First-principles data

InGaZnO4 in a low-density amorphous state at 5.24 g/cm³, H atom (of a hydroxyl; nearest O at 0.975 and 2.35 Å; its O has Zn at 1.97 Å (which has 4 O), In at 2.12 Å (4 O), In at 2.49 Å (6 O)) at interstitial H (charge +1; as a hydroxyl; nearest metals Zn at 2.4 Å, In at 2.6 Å, In at 2.9 Å, In at 3.1 Å and Ga at 3.2 Å); LAK on r2SCAN geometries (remark: such values missed their lab check, which had only other elements; a learned potential made the glass); quadrupole coupling C_Q of ²H 0.272 MHz; field-gradient asymmetry η 0.03